Q: What does r2SCAN+rVV10 give for the (0001) surface of Hf2Li (P-3m1)?
A: The surface energy σ is 0.47 J m-2.

Q: What does r²SCAN give for the (1 1 0) surface of AlCaPtSi2 (I4mm)?
A: The surface energy σ is 1.12 J m-2.

Task: estimate the r²SCAN result for the (1 0 1) surface of Pt2Sb2Sr (P4/nmm).
Answer: surface energy σ 0.71 J m-2

Task: estimate the r2SCAN+rVV10 result for the (11-20) surface of BaInGeH (P3m1).
Answer: surface energy σ 0.89 J m-2

Q: What does r2SCAN+rVV10 give for the (100) surface of Ba2Ge (Pnma)?
A: The surface energy σ is 0.62 J m-2.

Task: estimate the r2SCAN+rVV10 result for the (0 0 1) surface of Ba3Ga3HSi (Imm2).
Answer: surface energy σ 0.60 J m-2

Q: What does r2SCAN+rVV10 give for the (20-21) surface of HTeY (P-6m2) (remark: may be polar)?
A: The surface energy σ is 1.04 J m-2.

Task: estimate the r²SCAN result for the (110) surface of CaHfPd2 (P4/mmm).
Answer: surface energy σ 1.12 J m-2

Q: What does r²SCAN give for the (0 0 1) surface of CsIr2P2 (I4/mmm) (different surface termination)?
A: The surface energy σ is 0.61 J m-2.

Q: What does r²SCAN give for the (100) surface of BaLaNi2C4 (Amm2) (another cut, no spin)?
A: The surface energy σ is 1.15 J m-2.

Q: What does r2SCAN+rVV10 give for the (1 0 0) surface of copper(I) perrhenate (I-4)?
A: The surface energy σ is 0.32 J m-2.

Task: estimate the r²SCAN result for the (1 0 2) surface of BaBe4Si3 (P4/mmm) (remark: perhaps lowered by a distortion).
Answer: surface energy σ 0.62 J m-2

Task: estimate the PBE result for the (0 0 1) surface of BaGe2Ru2 (I4/mmm).
Answer: surface energy σ 0.75 J m-2

Task: estimate the r²SCAN result for the (0001) surface of PdPtSi3 (P6_3mc).
Answer: surface energy σ 1.12 J m-2

Task: estimate the r²SCAN result for the (1 0 1) surface of AcPb2Pt2 (P2_1/m) (remark: perhaps lowered by a distortion).
Answer: surface energy σ 0.72 J m-2

Task: estimate the r²SCAN result for the (1 1 1) surface of AgPPt5 (P4/mmm).
Answer: surface energy σ 1.41 J m-2

Q: What does r²SCAN give for the (11-20) surface of P2Pt3 (P6/mmm) (different surface termination)?
A: The surface energy σ is 0.99 J m-2.

Task: estimate the r²SCAN result for the (3 3 1) surface of half-Heusler MgNiSb (F-43m) (without spin polarization).
Answer: surface energy σ 1.13 J m-2

Q: What does r²SCAN give for the (3 2 1) surface of AlSb2Ti5 (I4/mcm)?
A: The surface energy σ is 1.69 J m-2.

Task: estimate the r2SCAN+rVV10 result for the (1 1 0) surface of Hf2PdTc (Fm-3m).
Answer: surface energy σ 2.29 J m-2

Task: estimate the PBE result for the (1 0 1) surface of Cu4K3Se4 (P2/m) (different surface termination).
Answer: surface energy σ 0.39 J m-2

Q: What does r²SCAN give for the (0001) surface of Zr2AsTe2 (R-3m)?
A: The surface energy σ is 0.05 J m-2.

Task: estimate the r²SCAN result for the (10-11) surface of AgBaSb (P6_3/mmc).
Answer: surface energy σ 0.65 J m-2

Task: estimate the r²SCAN result for the (0 0 1) surface of B4C3La3Ni4 (I4/mmm) (without spin polarization).
Answer: surface energy σ 0.93 J m-2